r2SCAN+rVV10 run on (001)-(2×1) surface of Ge, clean away from the reaction site, reaction CH2* → CH* + H* (decomposition of an adsorbed fragment; the group's H moves to a surface Ge atom that is bonded to its site) bridging neighbouring atoms of two dimers in one row (Ge and Ge), 2.56 nm² slab cell (remark: the surface rearranged as it relaxed) finished: transition-state interatomic distance of the H–Ge bond made in the reaction = 1.69 Å, transition-state interatomic distance of the C–H bond broken in the reaction = 2.04 Å, lower bound on the imaginary mode frequency at the first-order saddle point = 938 cm^-1